Calculated properties

HSE06 predicts that C_O in normal spinel MgAl2O4 (remark: the host's gap may be too narrow) has a transition level ε(2-/1-) measured from the VBM of 5.20 eV and a transition level ε(2-/1-) measured down from the CBM of 1.98 eV.
HSE06 ΔSCF on r2SCAN+rVV10 geometries gives a Cl atom (bonded to Nb; Cl-Nb 2.33 Å; one of 4 alike) of intact adsorbed NbCl5 on Si(100)-(2×1), with one H on each dimer atom (coverage 0.85 per nm²) (remark: not checked against measurements; less sure, as electrons probably drifted into a level that the hole pulls down) a Cl 2p3/2 XPS peak shift on the binding-energy scale (zero at Cl bonded to Nb in gas-phase NbCl5, with its heavy neighbor 2.27 Å away) of -2.40 eV.
ωB97M-V//ωB97X-D3(BJ) predicts that the gas-phase dissociative ionization e⁻ + TiF4(SMe2) → TiF3(SMe2) + F⁺ + 2 e⁻ (remark: not checked against measurements) has a 0 K thermochemical threshold energy of 22.70 eV.
HSE06 gives Rh on Hf's site in monoclinic HfO2 [P21/c] (net spin 0 μB at charge -3 and 1 μB at charge -4, in a metastable form at charge -3) (remark: one charge is never the lowest (negative U)) a mass-weighted displacement ΔQ between charge states -3 and -4 of 3.75 amu^½ Å and a ΔR_max between charge states -3 and -4 of 0.51 Å.
DD-PBE0 on HSE06 geometries predicts that Mg on Ga's site in wurtzite GaN [P63mc] (charge 0, spin 1/2, about C1 symmetry, nucleus: Ga with 4 N at 1.91 to 1.96 Å, 1.91 Å from the atom with the most spin, mean of 2 alike, the lower in isotropic coupling's size of 2 such) (remark: may not be the lowest state of this charge; the cell is far too small for this state) has a nuclear quadrupole coupling constant (NQCC) of gallium-69 of -11.5 MHz and an atomic spin population (Voronoi partitioning) of -0.001 electrons.
TASK on r2SCAN geometries gives Ge:Te (Fd-3m, [Te] = 8.1×10²⁰ cm⁻³, 1.85% of Ge sites) (periodic array of neutral dopants, at the undoped r2SCAN lattice, no spin-orbit coupling, conduction band edge taken at L) (remark: the same calculation in HSE06 missed its lab check; the band edge that is followed isn't the host's outermost in this method) a theoretical dopant-induced band-gap change ΔE_g between host-derived band edges of -0.080 eV.
rev-vdW-DF2 gives AlF3 adsorbed on the Ir(111) surface (remark: this method missed its lab check on binding energies) a ΔG_ads (harmonic approximation, 200 °C, 10 Pa) of 0.01 eV, a ΔG_ads (harmonic approximation, 300 °C, 10 Pa) of 0.25 eV and a ΔG_ads (harmonic approximation, 400 °C, 10 Pa) of 0.49 eV.
optB88-vdW//r2SCAN+rVV10 predicts that the reaction O-H* + Ge2H6 → O-GeH3* + GeH4 on a-SiO2 (4.1 OH/nm²) (1.45 nm² cell) (remark: not checked against measurements; one patch of a glass that a learned potential made; the slab has a lower form) has a reaction energy from the separated reactants to the adsorbed products of -0.60 eV, a reaction energy from the separated reactants to the separated products of -0.17 eV and a gaseous product desorption energy of 0.43 eV.